Relaxed structures from a DFT study of the Mo adatom on Si-terminated C11b MoSi2(112)

They can include metastable forms and reference structures, such as a clean host or a free molecule. Learned potentials proposed many of the starting structures, and made any amorphous part.

A slab (Mo33Si80), relaxed in r2SCAN with the first 48 atoms held:
113
Lattice="9.0347 -9.056 0 9.0347 9.056 0 0 0 24" pbc="T T F"
Si 7.899 -6.792 6.5
Si 3.382 -2.264 6.5
Si 7.899 -2.264 6.5
Si 12.416 -2.264 6.5
Si 3.382 2.264 6.5
Si 7.899 2.264 6.5
Si 12.416 2.264 6.5
Si 7.899 6.792 6.5
Si 6.745 -4.528 7.168
Si 11.262 -4.528 7.168
Si 2.228 0 7.168
Si 6.745 0 7.168
Si 11.262 0 7.168
Si 15.78 0 7.168
Si 6.745 4.528 7.168
Si 11.262 4.528 7.168
Mo 10.148 -6.792 7.814
Mo 5.631 -2.264 7.814
Mo 10.148 -2.264 7.814
Mo 14.665 -2.264 7.814
Mo 5.631 2.264 7.814
Mo 10.148 2.264 7.814
Mo 14.665 2.264 7.814
Mo 10.148 6.792 7.814
Si 4.516 -4.528 8.459
Si 9.034 -4.528 8.459
Si -0.001 0 8.459
Si 4.516 0 8.459
Si 9.034 0 8.459
Si 13.551 0 8.459
Si 4.516 4.528 8.459
Si 9.034 4.528 8.459
Si 7.88 -6.792 9.128
Si 3.362 -2.264 9.128
Si 7.88 -2.264 9.128
Si 12.397 -2.264 9.128
Si 3.362 2.264 9.128
Si 7.88 2.264 9.128
Si 12.397 2.264 9.128
Si 7.88 6.792 9.128
Mo 6.765 -4.528 9.773
Mo 11.283 -4.528 9.773
Mo 2.248 0 9.773
Mo 6.765 0 9.773
Mo 11.283 0 9.773
Mo 15.8 0 9.773
Mo 6.765 4.528 9.773
Mo 11.283 4.528 9.773
Si 10.161 -6.79 10.42
Si 5.635 -2.263 10.409
Si 10.153 -2.265 10.41
Si 14.674 -2.267 10.415
Si 5.636 2.267 10.42
Si 10.149 2.262 10.416
Si 14.669 2.261 10.41
Si 10.154 6.79 10.414
Si 13.512 -4.524 11.014
Si 9.022 -4.528 11.104
Si 4.494 0.001 11.089
Si 9.006 0.004 11.096
Si 13.53 0.002 11.09
Si 18.046 -0.004 11.091
Si 9.002 4.528 11.089
Si 13.531 4.526 11.093
Mo 7.902 -6.795 11.739
Mo 3.373 -2.278 11.736
Mo 7.896 -2.267 11.732
Mo 12.399 -2.24 11.708
Mo 7.881 2.267 11.748
Mo 12.407 2.267 11.741
Mo 7.888 6.79 11.741
Mo 3.376 2.266 11.777
Si 6.761 -4.53 12.314
Si 2.226 -0.003 12.322
Si 6.743 0.014 12.326
Si 11.255 -0.009 12.312
Si 15.781 -0.018 12.318
Si 11.258 4.523 12.31
Si 11.262 -4.509 12.387
Si 6.747 4.533 12.364
Si 10.146 -6.789 13.175
Si 5.667 -2.29 13.178
Si 10.149 -2.255 13.151
Si 14.675 -2.25 13.203
Si 10.15 2.272 13.196
Si 14.692 2.267 13.18
Si 10.152 6.777 13.177
Si 5.635 2.244 13.267
Mo 13.497 -4.488 13.584
Mo 4.475 -0.073 13.616
Mo 13.498 0.006 13.643
Mo 18.014 -0.011 13.644
Mo 8.988 4.529 13.642
Mo 9.007 -4.523 13.665
Mo 8.976 -0.005 13.659
Mo 13.512 4.522 13.655
Si 7.925 -6.764 14.317
Si 3.384 -2.3 14.309
Si 7.932 -2.305 14.313
Si 12.396 -2.219 14.276
Si 7.876 2.291 14.331
Si 12.421 2.301 14.316
Si 7.882 6.804 14.315
Si 3.347 2.062 14.403
Si 6.711 -4.537 14.764
Si 6.661 -0.278 14.778
Si 2.157 -0.217 14.775
Si 11.19 0.23 14.758
Si 15.71 0.207 14.769
Si 11.184 4.556 14.765
Si 11.288 -4.302 15.035
Si 6.713 4.722 14.998
Mo 4.465 3.705 15.736

A slab (Mo33Si80), relaxed in r2SCAN with the first 48 atoms held:
113
Lattice="9.0347 -9.056 0 9.0347 9.056 0 0 0 24" pbc="T T F"
Si 7.899 -6.792 6.5
Si 3.382 -2.264 6.5
Si 7.899 -2.264 6.5
Si 12.416 -2.264 6.5
Si 3.382 2.264 6.5
Si 7.899 2.264 6.5
Si 12.416 2.264 6.5
Si 7.899 6.792 6.5
Si 6.745 -4.528 7.168
Si 11.262 -4.528 7.168
Si 2.228 0 7.168
Si 6.745 0 7.168
Si 11.262 0 7.168
Si 15.78 0 7.168
Si 6.745 4.528 7.168
Si 11.262 4.528 7.168
Mo 10.148 -6.792 7.814
Mo 5.631 -2.264 7.814
Mo 10.148 -2.264 7.814
Mo 14.665 -2.264 7.814
Mo 5.631 2.264 7.814
Mo 10.148 2.264 7.814
Mo 14.665 2.264 7.814
Mo 10.148 6.792 7.814
Si 4.516 -4.528 8.459
Si 9.034 -4.528 8.459
Si -0.001 0 8.459
Si 4.516 0 8.459
Si 9.034 0 8.459
Si 13.551 0 8.459
Si 4.516 4.528 8.459
Si 9.034 4.528 8.459
Si 7.88 -6.792 9.128
Si 3.362 -2.264 9.128
Si 7.88 -2.264 9.128
Si 12.397 -2.264 9.128
Si 3.362 2.264 9.128
Si 7.88 2.264 9.128
Si 12.397 2.264 9.128
Si 7.88 6.792 9.128
Mo 6.765 -4.528 9.773
Mo 11.283 -4.528 9.773
Mo 2.248 0 9.773
Mo 6.765 0 9.773
Mo 11.283 0 9.773
Mo 15.8 0 9.773
Mo 6.765 4.528 9.773
Mo 11.283 4.528 9.773
Si 10.152 -6.794 10.41
Si 5.632 -2.263 10.416
Si 10.152 -2.262 10.41
Si 14.678 -2.267 10.421
Si 5.636 2.264 10.41
Si 10.156 2.265 10.415
Si 14.671 2.266 10.413
Si 10.153 6.788 10.421
Si 8.994 4.524 11.014
Si 9.013 -4.526 11.092
Si 13.539 -4.528 11.104
Si 4.488 -0.004 11.096
Si 9.013 -0.002 11.09
Si 13.529 0.003 11.091
Si 18.046 -0.001 11.088
Si 13.52 4.528 11.089
Mo 7.89 -6.779 11.736
Mo 3.364 -2.268 11.748
Mo 7.889 -2.268 11.742
Mo 12.419 -2.262 11.739
Mo 7.881 2.239 11.708
Mo 3.379 2.266 11.732
Mo 12.405 2.265 11.74
Mo 7.894 6.788 11.777
Si 6.741 -4.525 12.31
Si 11.278 -4.527 12.314
Si 2.225 -0.015 12.327
Si 6.737 0.008 12.312
Si 11.264 0.016 12.318
Si 15.779 0.003 12.323
Si 6.744 4.509 12.387
Si 11.265 4.522 12.364
Si 10.184 -6.767 13.178
Si 5.633 -2.273 13.198
Si 10.175 -2.268 13.18
Si 14.665 -2.268 13.177
Si 10.158 2.248 13.201
Si 5.632 2.254 13.152
Si 14.669 2.277 13.177
Si 10.152 6.811 13.265
Mo 8.991 -8.985 13.616
Mo 8.98 -0.008 13.643
Mo 13.497 0.01 13.642
Mo 8.981 4.485 13.585
Mo 13.505 4.525 13.642
Mo 8.994 -4.522 13.654
Mo 13.524 -4.532 13.664
Mo 4.459 0.004 13.66
Si 7.9 -6.757 14.309
Si 3.359 -2.289 14.33
Si 7.904 -2.3 14.316
Si 12.443 -2.286 14.317
Si 7.878 2.217 14.277
Si 3.416 2.309 14.314
Si 12.398 2.251 14.314
Si 7.864 6.991 14.404
Si 6.667 -4.551 14.764
Si 11.227 -4.501 14.763
Si 6.674 -0.226 14.757
Si 11.195 -0.192 14.77
Si 15.708 0.213 14.776
Si 2.141 0.289 14.779
Si 6.767 4.301 15.035
Si 11.232 4.338 14.997
Mo 8.979 5.345 15.737

A slab (Mo60Si150), relaxed in r2SCAN with the first 90 atoms held:
210
Lattice="13.5521 13.584 0 -13.5521 9.056 0 0 0 24" pbc="T T F"
Si -1.136 2.264 6.5
Si -5.653 6.792 6.5
Si -1.136 6.792 6.5
Si 3.382 6.792 6.5
Si -10.17 11.32 6.5
Si -5.653 11.32 6.5
Si -1.136 11.32 6.5
Si 3.382 11.32 6.5
Si 7.899 11.32 6.5
Si -5.653 15.848 6.5
Si -1.136 15.848 6.5
Si 3.382 15.848 6.5
Si 7.899 15.848 6.5
Si -1.136 20.376 6.5
Si 3.382 20.376 6.5
Si -2.29 4.528 7.168
Si 2.228 4.528 7.168
Si -11.325 9.056 7.168
Si -6.807 9.056 7.168
Si -2.29 9.056 7.168
Si 2.228 9.056 7.168
Si 6.745 9.056 7.168
Si -6.807 13.584 7.168
Si -2.29 13.584 7.168
Si 2.228 13.584 7.168
Si 6.745 13.584 7.168
Si 11.262 13.584 7.168
Si -2.29 18.112 7.168
Si 2.228 18.112 7.168
Si 6.745 18.112 7.168
Mo 1.113 2.264 7.814
Mo -7.921 6.792 7.814
Mo -3.404 6.792 7.814
Mo 1.113 6.792 7.814
Mo 5.631 6.792 7.814
Mo -7.921 11.32 7.814
Mo -3.404 11.32 7.814
Mo 1.113 11.32 7.814
Mo 5.631 11.32 7.814
Mo 10.148 11.32 7.814
Mo -3.404 15.848 7.814
Mo 1.113 15.848 7.814
Mo 5.631 15.848 7.814
Mo 10.148 15.848 7.814
Mo 1.113 20.376 7.814
Si -0.001 0 8.459
Si -4.518 4.528 8.459
Si -0.001 4.528 8.459
Si 4.516 4.528 8.459
Si -9.036 9.056 8.459
Si -4.518 9.056 8.459
Si -0.001 9.056 8.459
Si 4.516 9.056 8.459
Si 9.034 9.056 8.459
Si -4.518 13.584 8.459
Si -0.001 13.584 8.459
Si 4.516 13.584 8.459
Si 9.034 13.584 8.459
Si -0.001 18.112 8.459
Si 4.516 18.112 8.459
Si -1.155 2.264 9.128
Si -5.672 6.792 9.128
Si -1.155 6.792 9.128
Si 3.362 6.792 9.128
Si -10.19 11.32 9.128
Si -5.672 11.32 9.128
Si -1.155 11.32 9.128
Si 3.362 11.32 9.128
Si 7.88 11.32 9.128
Si -5.672 15.848 9.128
Si -1.155 15.848 9.128
Si 3.362 15.848 9.128
Si 7.88 15.848 9.128
Si -1.155 20.376 9.128
Si 3.362 20.376 9.128
Mo -2.269 4.528 9.773
Mo 2.248 4.528 9.773
Mo -11.304 9.056 9.773
Mo -6.787 9.056 9.773
Mo -2.269 9.056 9.773
Mo 2.248 9.056 9.773
Mo 6.765 9.056 9.773
Mo -6.787 13.584 9.773
Mo -2.269 13.584 9.773
Mo 2.248 13.584 9.773
Mo 6.765 13.584 9.773
Mo 11.283 13.584 9.773
Mo -2.269 18.112 9.773
Mo 2.248 18.112 9.773
Mo 6.765 18.112 9.773
Si 1.118 2.26 10.415
Si -7.917 6.788 10.415
Si -3.4 6.788 10.415
Si 1.118 6.788 10.415
Si 5.635 6.788 10.415
Si -7.917 11.316 10.415
Si -3.4 11.316 10.415
Si 1.118 11.316 10.415
Si 5.635 11.316 10.415
Si 10.152 11.316 10.415
Si -3.4 15.844 10.415
Si 1.118 15.844 10.415
Si 5.635 15.844 10.415
Si 10.152 15.844 10.415
Si 1.118 20.372 10.415
Si -4.542 4.527 11.091
Si -0.025 4.527 11.091
Si 4.493 4.527 11.091
Si -9.059 9.055 11.091
Si -4.542 9.055 11.091
Si -0.025 9.055 11.091
Si 4.493 9.055 11.091
Si 9.01 9.055 11.091
Si -4.542 13.583 11.091
Si -0.025 13.583 11.091
Si 4.493 13.583 11.091
Si 9.01 13.583 11.091
Si 13.528 13.583 11.091
Si -0.025 18.111 11.091
Si 4.493 18.111 11.091
Mo -1.143 2.265 11.736
Mo -5.66 6.793 11.736
Mo -1.143 6.793 11.736
Mo 3.374 6.793 11.736
Mo -10.178 11.321 11.736
Mo -5.66 11.321 11.736
Mo -1.143 11.321 11.736
Mo 3.374 11.321 11.736
Mo 7.892 11.321 11.736
Mo -5.66 15.849 11.736
Mo -1.143 15.849 11.736
Mo 3.374 15.849 11.736
Mo 7.892 15.849 11.736
Mo -1.143 20.377 11.736
Mo 3.374 20.377 11.736
Si -2.293 4.516 12.315
Si 2.224 4.516 12.315
Si -11.328 9.043 12.315
Si -6.811 9.043 12.315
Si -2.293 9.043 12.315
Si 2.224 9.043 12.315
Si 6.741 9.044 12.315
Si -6.811 13.572 12.315
Si -2.293 13.572 12.315
Si 2.224 13.572 12.315
Si 6.741 13.572 12.315
Si 11.259 13.572 12.315
Si -2.293 18.099 12.315
Si 2.224 18.099 12.315
Si 6.741 18.099 12.315
Si -3.391 2.285 13.192
Si 1.126 2.285 13.192
Si -7.908 6.813 13.192
Si -3.391 6.813 13.192
Si 1.126 6.813 13.192
Si 5.644 6.813 13.192
Si -7.908 11.341 13.192
Si -3.391 11.341 13.192
Si 1.126 11.341 13.192
Si 5.644 11.341 13.192
Si 10.161 11.341 13.192
Si -3.391 15.869 13.192
Si 1.126 15.869 13.192
Si 5.644 15.869 13.192
Si 1.126 20.397 13.192
Mo -4.572 4.53 13.643
Mo -0.055 4.53 13.643
Mo 4.462 4.53 13.643
Mo -9.09 9.058 13.643
Mo -4.572 9.058 13.643
Mo -0.055 9.058 13.643
Mo 4.462 9.058 13.643
Mo 8.98 9.058 13.643
Mo -4.572 13.586 13.643
Mo -0.055 13.586 13.643
Mo 4.462 13.586 13.643
Mo 8.98 13.586 13.643
Mo 13.497 13.586 13.643
Mo -0.055 18.114 13.643
Mo 4.462 18.114 13.643
Si -1.12 2.333 14.316
Si -10.155 6.861 14.316
Si -5.638 6.861 14.316
Si -1.12 6.861 14.316
Si 3.397 6.861 14.316
Si -10.155 11.389 14.316
Si -5.638 11.389 14.316
Si -1.12 11.389 14.316
Si 3.397 11.389 14.316
Si 7.914 11.389 14.316
Si -5.638 15.917 14.316
Si -1.12 15.917 14.316
Si 3.397 15.917 14.316
Si 7.914 15.917 14.316
Si -1.12 20.445 14.316
Si -6.893 4.841 14.75
Si -2.376 4.841 14.75
Si 2.141 4.841 14.75
Si -11.411 9.369 14.75
Si -6.893 9.369 14.75
Si -2.376 9.369 14.75
Si 2.141 9.369 14.75
Si 6.659 9.369 14.75
Si -6.893 13.897 14.75
Si -2.376 13.897 14.75
Si 2.141 13.897 14.75
Si 6.659 13.897 14.75
Si 11.176 13.897 14.75
Si -2.376 18.425 14.75
Si 2.141 18.425 14.75

A slab (Mo61Si150), relaxed in r2SCAN with the first 90 atoms held:
211
Lattice="13.5521 13.584 0 -13.5521 9.056 0 0 0 24" pbc="T T F"
Si -1.136 2.264 6.5
Si -5.653 6.792 6.5
Si -1.136 6.792 6.5
Si 3.382 6.792 6.5
Si -10.17 11.32 6.5
Si -5.653 11.32 6.5
Si -1.136 11.32 6.5
Si 3.382 11.32 6.5
Si 7.899 11.32 6.5
Si -5.653 15.848 6.5
Si -1.136 15.848 6.5
Si 3.382 15.848 6.5
Si 7.899 15.848 6.5
Si -1.136 20.376 6.5
Si 3.382 20.376 6.5
Si -2.29 4.528 7.168
Si 2.228 4.528 7.168
Si -11.325 9.056 7.168
Si -6.807 9.056 7.168
Si -2.29 9.056 7.168
Si 2.228 9.056 7.168
Si 6.745 9.056 7.168
Si -6.807 13.584 7.168
Si -2.29 13.584 7.168
Si 2.228 13.584 7.168
Si 6.745 13.584 7.168
Si 11.262 13.584 7.168
Si -2.29 18.112 7.168
Si 2.228 18.112 7.168
Si 6.745 18.112 7.168
Mo 1.113 2.264 7.814
Mo -7.921 6.792 7.814
Mo -3.404 6.792 7.814
Mo 1.113 6.792 7.814
Mo 5.631 6.792 7.814
Mo -7.921 11.32 7.814
Mo -3.404 11.32 7.814
Mo 1.113 11.32 7.814
Mo 5.631 11.32 7.814
Mo 10.148 11.32 7.814
Mo -3.404 15.848 7.814
Mo 1.113 15.848 7.814
Mo 5.631 15.848 7.814
Mo 10.148 15.848 7.814
Mo 1.113 20.376 7.814
Si -0.001 0 8.459
Si -4.518 4.528 8.459
Si -0.001 4.528 8.459
Si 4.516 4.528 8.459
Si -9.036 9.056 8.459
Si -4.518 9.056 8.459
Si -0.001 9.056 8.459
Si 4.516 9.056 8.459
Si 9.034 9.056 8.459
Si -4.518 13.584 8.459
Si -0.001 13.584 8.459
Si 4.516 13.584 8.459
Si 9.034 13.584 8.459
Si -0.001 18.112 8.459
Si 4.516 18.112 8.459
Si -1.155 2.264 9.128
Si -5.672 6.792 9.128
Si -1.155 6.792 9.128
Si 3.362 6.792 9.128
Si -10.19 11.32 9.128
Si -5.672 11.32 9.128
Si -1.155 11.32 9.128
Si 3.362 11.32 9.128
Si 7.88 11.32 9.128
Si -5.672 15.848 9.128
Si -1.155 15.848 9.128
Si 3.362 15.848 9.128
Si 7.88 15.848 9.128
Si -1.155 20.376 9.128
Si 3.362 20.376 9.128
Mo -2.269 4.528 9.773
Mo 2.248 4.528 9.773
Mo -11.304 9.056 9.773
Mo -6.787 9.056 9.773
Mo -2.269 9.056 9.773
Mo 2.248 9.056 9.773
Mo 6.765 9.056 9.773
Mo -6.787 13.584 9.773
Mo -2.269 13.584 9.773
Mo 2.248 13.584 9.773
Mo 6.765 13.584 9.773
Mo 11.283 13.584 9.773
Mo -2.269 18.112 9.773
Mo 2.248 18.112 9.773
Mo 6.765 18.112 9.773
Si 1.12 2.262 10.42
Si -7.92 6.793 10.388
Si -3.396 6.789 10.414
Si 1.118 6.788 10.417
Si 5.635 6.787 10.419
Si -7.916 11.319 10.421
Si -3.402 11.314 10.42
Si 1.117 11.316 10.417
Si 5.635 11.315 10.417
Si 10.149 11.315 10.413
Si -3.399 15.843 10.417
Si 1.118 15.84 10.415
Si 5.636 15.846 10.416
Si 10.152 15.847 10.419
Si 1.112 20.372 10.403
Si -4.547 4.534 11.094
Si -0.025 4.528 11.093
Si 4.493 4.529 11.091
Si -9.057 9.063 11.094
Si -4.544 9.053 11.09
Si -0.025 9.055 11.091
Si 4.493 9.054 11.091
Si 9.01 9.053 11.092
Si -4.542 13.583 11.093
Si -0.025 13.582 11.093
Si 4.494 13.58 11.09
Si 9.01 13.584 11.093
Si 13.532 13.586 11.093
Si -0.021 18.108 11.09
Si 4.497 18.106 11.097
Mo -1.143 2.264 11.737
Mo -5.661 6.795 11.713
Mo -1.141 6.792 11.736
Mo 3.373 6.795 11.734
Mo -10.184 11.336 11.724
Mo -5.666 11.319 11.739
Mo -1.145 11.321 11.736
Mo 3.374 11.32 11.734
Mo 7.891 11.32 11.736
Mo -5.66 15.848 11.735
Mo -1.142 15.849 11.736
Mo 3.371 15.835 11.729
Mo 7.889 15.851 11.748
Mo -1.14 20.376 11.732
Mo 3.376 20.38 11.769
Si -2.291 4.516 12.318
Si 2.223 4.52 12.312
Si -2.292 9.048 12.318
Si 2.224 9.045 12.315
Si 6.741 9.04 12.314
Si -11.307 9.053 12.32
Si -6.816 13.567 12.314
Si -2.296 13.568 12.314
Si 2.224 13.569 12.313
Si 6.742 13.57 12.315
Si 11.261 13.568 12.312
Si -2.295 18.097 12.312
Si 2.242 18.083 12.308
Si -6.808 9.075 12.353
Si 6.746 18.115 12.352
Si -7.904 6.797 13.036
Si 1.107 20.404 13.139
Si -3.39 2.286 13.2
Si 1.132 2.284 13.197
Si -3.388 6.816 13.192
Si 1.13 6.812 13.193
Si 5.647 6.806 13.207
Si -7.9 11.323 13.237
Si -3.399 11.341 13.222
Si 1.127 11.339 13.194
Si 5.641 11.337 13.193
Si 10.161 11.339 13.198
Si -3.396 15.863 13.201
Si 1.129 15.866 13.197
Si 5.64 15.869 13.183
Mo -4.566 4.528 13.65
Mo -0.054 4.533 13.647
Mo 4.459 4.535 13.639
Mo -9.083 9.081 13.641
Mo -4.556 9.058 13.635
Mo -0.048 9.058 13.64
Mo 4.463 9.059 13.643
Mo 8.981 9.056 13.644
Mo -4.569 13.585 13.641
Mo -0.053 13.585 13.644
Mo 4.463 13.586 13.644
Mo 8.984 13.582 13.645
Mo 13.502 13.583 13.645
Mo -0.05 18.119 13.64
Mo 4.477 18.1 13.636
Si -1.108 2.333 14.317
Si -5.657 6.825 14.283
Si -1.113 6.866 14.316
Si 3.395 6.858 14.314
Si -5.68 11.33 14.318
Si -10.156 11.375 14.305
Si -1.123 11.38 14.314
Si 3.391 11.384 14.314
Si 7.907 11.383 14.316
Si -5.653 15.897 14.316
Si -1.119 15.918 14.316
Si 3.403 15.922 14.322
Si 7.905 15.904 14.321
Si -1.114 20.443 14.309
Si -10.052 6.859 14.461
Si 2.15 4.819 14.747
Si -11.397 9.313 14.748
Si 6.664 9.339 14.748
Si -6.881 13.803 14.748
Si -2.371 13.883 14.748
Si 2.146 13.879 14.746
Si 11.177 13.908 14.745
Si -2.374 18.419 14.745
Si 2.149 18.429 14.713
Si -2.382 4.859 14.757
Si -2.372 9.332 14.763
Si 2.145 9.345 14.755
Si 6.66 13.868 14.75
Si -6.859 4.685 14.872
Si -6.843 9.01 14.879
Mo -7.81 6.85 15.513

A slab (Mo61Si150), relaxed in r2SCAN with the first 90 atoms held:
211
Lattice="13.5521 13.584 0 -13.5521 9.056 0 0 0 24" pbc="T T F"
Si -1.136 2.264 6.5
Si -5.653 6.792 6.5
Si -1.136 6.792 6.5
Si 3.382 6.792 6.5
Si -10.17 11.32 6.5
Si -5.653 11.32 6.5
Si -1.136 11.32 6.5
Si 3.382 11.32 6.5
Si 7.899 11.32 6.5
Si -5.653 15.848 6.5
Si -1.136 15.848 6.5
Si 3.382 15.848 6.5
Si 7.899 15.848 6.5
Si -1.136 20.376 6.5
Si 3.382 20.376 6.5
Si -2.29 4.528 7.168
Si 2.228 4.528 7.168
Si -11.325 9.056 7.168
Si -6.807 9.056 7.168
Si -2.29 9.056 7.168
Si 2.228 9.056 7.168
Si 6.745 9.056 7.168
Si -6.807 13.584 7.168
Si -2.29 13.584 7.168
Si 2.228 13.584 7.168
Si 6.745 13.584 7.168
Si 11.262 13.584 7.168
Si -2.29 18.112 7.168
Si 2.228 18.112 7.168
Si 6.745 18.112 7.168
Mo 1.113 2.264 7.814
Mo -7.921 6.792 7.814
Mo -3.404 6.792 7.814
Mo 1.113 6.792 7.814
Mo 5.631 6.792 7.814
Mo -7.921 11.32 7.814
Mo -3.404 11.32 7.814
Mo 1.113 11.32 7.814
Mo 5.631 11.32 7.814
Mo 10.148 11.32 7.814
Mo -3.404 15.848 7.814
Mo 1.113 15.848 7.814
Mo 5.631 15.848 7.814
Mo 10.148 15.848 7.814
Mo 1.113 20.376 7.814
Si -0.001 0 8.459
Si -4.518 4.528 8.459
Si -0.001 4.528 8.459
Si 4.516 4.528 8.459
Si -9.036 9.056 8.459
Si -4.518 9.056 8.459
Si -0.001 9.056 8.459
Si 4.516 9.056 8.459
Si 9.034 9.056 8.459
Si -4.518 13.584 8.459
Si -0.001 13.584 8.459
Si 4.516 13.584 8.459
Si 9.034 13.584 8.459
Si -0.001 18.112 8.459
Si 4.516 18.112 8.459
Si -1.155 2.264 9.128
Si -5.672 6.792 9.128
Si -1.155 6.792 9.128
Si 3.362 6.792 9.128
Si -10.19 11.32 9.128
Si -5.672 11.32 9.128
Si -1.155 11.32 9.128
Si 3.362 11.32 9.128
Si 7.88 11.32 9.128
Si -5.672 15.848 9.128
Si -1.155 15.848 9.128
Si 3.362 15.848 9.128
Si 7.88 15.848 9.128
Si -1.155 20.376 9.128
Si 3.362 20.376 9.128
Mo -2.269 4.528 9.773
Mo 2.248 4.528 9.773
Mo -11.304 9.056 9.773
Mo -6.787 9.056 9.773
Mo -2.269 9.056 9.773
Mo 2.248 9.056 9.773
Mo 6.765 9.056 9.773
Mo -6.787 13.584 9.773
Mo -2.269 13.584 9.773
Mo 2.248 13.584 9.773
Mo 6.765 13.584 9.773
Mo 11.283 13.584 9.773
Mo -2.269 18.112 9.773
Mo 2.248 18.112 9.773
Mo 6.765 18.112 9.773
Si 1.13 2.265 10.434
Si -7.916 6.796 10.417
Si -3.399 6.787 10.416
Si 1.118 6.794 10.415
Si 5.634 6.79 10.42
Si -7.928 11.317 10.399
Si -3.4 11.316 10.425
Si 1.116 11.321 10.422
Si 5.632 11.32 10.414
Si 10.154 11.317 10.416
Si -3.4 15.84 10.42
Si 1.117 15.842 10.421
Si 5.633 15.848 10.414
Si 10.16 15.844 10.425
Si 1.119 20.375 10.416
Si -0.011 0.013 11.101
Si -4.542 4.525 11.092
Si -0.015 4.517 11.094
Si 4.48 4.537 11.072
Si -9.063 9.048 11.084
Si -4.545 9.053 11.083
Si -0.026 9.059 11.092
Si 4.492 9.061 11.089
Si 9.009 9.054 11.092
Si -4.548 13.58 11.103
Si -0.028 13.583 11.095
Si 4.494 13.585 11.088
Si 9.013 13.582 11.094
Si -0.023 18.108 11.092
Si 4.494 18.111 11.092
Mo -1.158 2.266 11.717
Mo -5.667 6.774 11.744
Mo -1.142 6.797 11.725
Mo 3.375 6.807 11.725
Mo -1.151 11.325 11.732
Mo 3.376 11.325 11.725
Mo 7.891 11.322 11.739
Mo -5.662 15.85 11.742
Mo -1.149 15.848 11.735
Mo 3.375 15.849 11.731
Mo 7.89 15.841 11.739
Mo -1.141 20.375 11.732
Mo 3.373 20.364 11.731
Mo -10.175 11.333 11.761
Mo -5.685 11.32 11.754
Si -2.289 4.51 12.307
Si -2.29 9.043 12.317
Si 6.74 9.048 12.313
Si -6.804 9.065 12.34
Si 2.216 9.087 12.31
Si -6.818 13.557 12.326
Si -2.303 13.567 12.319
Si 2.216 13.573 12.31
Si 6.743 13.58 12.311
Si 11.274 13.57 12.312
Si -2.291 18.099 12.312
Si 2.223 18.09 12.314
Si 6.742 18.114 12.313
Si 2.222 4.538 12.359
Si -11.313 9.056 12.357
Si -7.952 11.299 13.08
Si -3.378 2.274 13.17
Si -7.917 6.772 13.174
Si -3.366 6.798 13.187
Si 1.129 6.803 13.18
Si 5.622 6.84 13.179
Si -3.4 11.328 13.203
Si 5.628 11.333 13.196
Si 10.169 11.343 13.185
Si 5.637 15.838 13.188
Si -3.391 15.858 13.192
Si 1.132 15.857 13.226
Si 1.128 20.392 13.18
Si 1.134 11.327 13.253
Si 1.312 2.282 13.379
Mo -4.569 4.501 13.649
Mo 4.448 4.543 13.637
Mo -0.057 4.557 13.621
Mo -4.549 9.031 13.61
Mo -9.065 9.051 13.618
Mo -0.061 9.064 13.643
Mo 4.465 9.07 13.64
Mo 8.982 9.066 13.646
Mo -0.064 13.592 13.639
Mo 4.472 13.588 13.637
Mo 13.516 13.584 13.636
Mo -0.056 18.111 13.643
Mo 4.469 18.111 13.648
Mo -4.594 13.57 13.661
Mo 8.986 13.581 13.651
Si -1.075 2.339 14.284
Si -5.581 6.7 14.308
Si 3.356 6.753 14.31
Si -10.16 6.88 14.314
Si -1.12 6.851 14.309
Si -5.649 11.258 14.343
Si 3.347 11.326 14.313
Si -1.131 11.386 14.309
Si 7.908 11.361 14.313
Si 7.908 15.816 14.313
Si -5.62 15.941 14.315
Si -1.131 15.906 14.313
Si 3.372 15.884 14.314
Si -1.116 20.455 14.312
Si -2.349 4.798 14.735
Si 2.153 8.854 14.746
Si 2.157 13.728 14.75
Si 11.217 13.903 14.741
Si -6.914 14.012 14.745
Si -2.361 18.416 14.746
Si 2.145 18.422 14.739
Si -6.809 8.624 14.798
Si 6.658 9.302 14.755
Si -11.377 9.431 14.82
Si -2.386 9.351 14.758
Mo -9.938 11.444 14.787
Si 6.672 13.615 14.764
Si -2.388 13.862 14.756
Si 6.664 17.889 14.754
Si 2.068 4.267 14.887
Si -7.745 10.622 15.595
